DFT results

SCAN run on half-Heusler AsIrZr in F-43m finished: V/N = 18.6 A^3/atom
HISS run on In2Sb2Se3Te3 in Pm (remark: doubtful) finished: directionally averaged hole effective mass (harmonic mean) = 0.338 m_0